DFT results

With AM05, we obtain for ZrPd3Si2 (P6/mmm) a ΔEf of -0.65 eV per atom.
Calculations on Pb2AlNbO6 (#225) with r2SCAN+rVV10+SOC yield an atomic volume of 12.0 Å3/atom.
With SG4, we obtain for MgTaRh2 (#225) (remark: without LO-TO splitting) a highest phonon wavenumber at q = 0 (without LO–TO splitting) of 320 cm^-1.
Calculations on W5Ag (Cmmm) (+2% biaxial strain in the (001) plane) with MACE-MPA-0 (machine-learned potential) yield a total energy per atom referenced to zero strain of 15.19 meV atom⁻¹ and a half-trace of the in-plane stress tensor (compression negative) of 7.089 GPa.